First-principles data

r2SCAN+rVV10 run on IrBr₂F₂ [Cmmm] finished: abs(m_spin) on Ir (SOC) = 0.09 μB
r2SCAN+rVV10 run on rubidium cerium neptunium sulfide (Rb₂CeNp₂S₆) [C2/m] finished: abs(m_spin) on Ce (SOC) = 0.65 μB, abs(m_spin) on Np (SOC) = 3.29 μB, total spin magnetic moment with spin-orbit coupling = 7.73 μB per formula unit
DFT (r2SCAN) run on cesium silver iridium fluoride (CsAgIrF₆) [C2] finished: abs(m_spin) on Ir (SOC) = 0.04 μB, total spin magnetic moment with spin-orbit coupling = 0.07 μB per formula unit
DFT (r2SCAN) run on Nb₂Mn₃Ir intermetallic [C2] finished: abs(m_spin) on Mn (SOC) = 3.06 μB